With PBEsol, we obtain for InAs (F-43m, cubic) (compressive loading in the [110] direction, uniaxial stress state) a true stress in compression at 12% strain of 10.3 GPa.